[PBE+D3(BJ)] HfZrSnS6 (P3m1), at the lattice parameters of HfZrSnSe6: electron band mass = 0.61 m_0
[r2SCAN meta-GGA] Ge5SiN8 (I-4), +2% (001) biaxial strain, out-of-plane dimension fixed: electron band mass = 0.24 m_0
[r2SCAN meta-GGA] GaAl5P3As3 (P3m1): electron band mass = 0.36 m_0
[optB88-vdW] Ca2WMoO8 (C2), uniaxial strain ∥ [010]: -3.6% (remark: doubtful): electron band mass = 5.90 m_0
[DFT (PBE)] Rb4PdPtC4 (C2/m), +3% shear deformation between [010] and [100] (remark: doubtful): electron band mass = 0.35 m_0
[DFT (PBEsol)] SnGeSi2O8 (Pm): electron band mass = 0.33 m_0
[DFT (PBEsol)] MgCdAlGa3S8 (R3m): electron band mass = 0.51 m_0
[mBJ] InGa2N3 (P3m1): electron band mass = 0.18 m_0